We ran HSE06 on the (100) surface of Zr2PtGe2 in P4/mbm (13.1 Å film) (remark: doubtful: it includes the strain energy of another functional's geometry) and found that its surface energy σ is 1.74 J/m^2.

When the (100) surface of PuOs2Si2 in I4/mmm (4.1 Å film) is calculated with PBEsol, the surface energy σ is 2.42 J/m^2.

We ran HSE06 on a (110)-oriented surface of AlAu3Mn2 in P4mm, no. 99 (slab thickness = 7.1 Å) (remark: doubtful: it includes the strain energy of another functional's geometry) and found that its surface energy σ is 0.83 J/m^2.

We ran MS-B86bl on a (10-10)-oriented surface of AlAu2Zr in P63/mmc, no. 194 (slab thickness = 11.5 Å) (remark: doubtful: it includes the strain energy of another functional's geometry) and found that its surface energy σ is 1.84 J/m^2.

We ran HSE12s on the (010) surface of Au2GeBi2 in P-1 (12.0 Å film) (remark: doubtful: it includes the strain energy of another functional's geometry) and found that its surface energy σ is 0.50 J/m^2.

We ran PBEsol on a (001)-oriented surface of Mn3P in Cmcm, no. 63 (slab thickness = 8.6 Å) (remark: not the ground state; doubtful) and found that its surface energy σ is 2.64 J/m^2.

When a (110)-oriented surface of MoW2Nb2 in Fmm2, no. 42 (slab thickness = 6.5 Å) is calculated with PBEsol, the surface energy σ is 3.37 J/m^2.

We ran r2SCAN on a (010)-oriented surface of AlInScN3 in C2/c, no. 15 (slab thickness = 4.7 Å) and found that its surface energy σ is 2.43 J/m^2.

When a (110)-oriented surface of Ca3Sr2Ba in P4/mmm, no. 123 (slab thickness = 9.7 Å) is calculated with r2SCAN (remark: doubtful: the cells may differ in a second way, such as a distortion that only some of them made, so their differences needn't come from the stated change), the surface energy σ is 0.41 J/m^2.

When a (311)-oriented surface of L12 Ru3Nb (slab thickness = 5.8 Å) is calculated with PET-MAD-S 1.6 (machine-learned potential), the surface energy σ is 2.98 J/m^2.

We ran r2SCAN on a (101)-oriented surface of Cs2PoCl2Br4 in I4/mmm, no. 139 (slab thickness = 18.8 Å) and found that its surface energy σ is 0.07 J/m^2.

We ran HSE06 on the (101) surface of Nb4BSi in P4/mcc (7.6 Å film) (remark: doubtful: it includes the strain energy of another functional's geometry) and found that its surface energy σ is 2.91 J/m^2.